Simulation summary

crystal	symmetry	case	method	result
Th4Si3S	I4/mmm, no. 139	-	r2SCAN+rVV10	shear modulus of elasticity 53 GPa; Young's modulus 135 GPa
Ti5VRh6	Immm, no. 71	-	r2SCAN	largest atomic magnetic moment 1.61 μB; spontaneous magnetization 0.00 T; spin polarization ratio at the Fermi energy (absolute value) 0.00 %; ferromagnetic stabilization energy relative to the lowest competing magnetic order -25 meV per magnetic atom
(211) Nb3Au surface	Pm-3n, no. 223	-	r2SCAN+rVV10	workfunction 4.13 eV
Fe47ZnGe16	I4/mmm, no. 139	-	r2SCAN	mass per unit volume 8.09 g/cm^3; signed distance to the hull of all other phases (positive above) 8 meV atom⁻¹; cohesive energy per atom 4.48 eV/atom; electronic density of states at the Fermi level N(EF) 0.38 per eV per atom
Hf6C2N3	P-31m, no. 162	single cobalt impurity atom	PBEsol	heat of solution of cobalt on the nitrogen sublattice 1.59 eV; solution energy of Co on the N site at saturation 2.53 eV; volume change per Co atom substituting for N 10.3 Å^3
(10-11) ScNiSn surface	P-62c, no. 190	spin polarisation off	r2SCAN	surface energy γ 1.36 J/m²
ZrWAl6	C2/m, no. 12	-	r2SCAN	shear modulus of elasticity 105 GPa; Young's modulus 249 GPa
TiGe	Pnma, no. 62	single gallium impurity atom	r2SCAN	Ga solution enthalpy 0.02 eV; solution energy of Ga referenced to its chemical potential at saturation 0.11 eV; misfit volume of Ga 0.4 Å^3